DFT results

- Hf in P63/mmc: DFT (r2SCAN) phonon energy below which half of the resistivity at 77 K lies 11 meV
- Nb3Au2 in I4/mmm: DFT (r2SCAN) phonon energy below which half of the resistivity at 77 K lies 14 meV
- NbW5 in Cmmm: DFT (r2SCAN) phonon energy below which half of the resistivity at 77 K lies 20 meV
- La8As4Se3S in R-3m: DFT (r2SCAN) phonon energy below which half of the resistivity at 77 K lies 14 meV
- B2 YTl: DFT (r2SCAN) phonon energy below which half of the resistivity at 77 K lies 6.8 meV
- CsCl-type LaTl in Pm-3m: PBEsol + SOC phonon energy below which half of the resistivity at 77 K lies 4.0 meV
- Ca2VIr3 in P63/mmc: DFT (r2SCAN) phonon energy below which half of the resistivity at 77 K lies 13 meV
- La4SiSe2S in P2/m: DFT (r2SCAN) phonon energy below which half of the resistivity at 77 K lies 13 meV
- Ti2Si in I4/mcm: DFT (r2SCAN) phonon energy below which half of the resistivity at 77 K lies 23 meV
- Pd3Te4 in Fd-3m: DFT (r2SCAN) phonon energy below which half of the resistivity at 77 K lies 9.3 meV
- BaNi2P2 in I4/mmm: DFT (r2SCAN) phonon energy below which half of the resistivity at 77 K lies 12 meV
- Ca2Zn6Ge3 in P-62m: DFT (r2SCAN) phonon energy below which half of the resistivity at 77 K lies 9.3 meV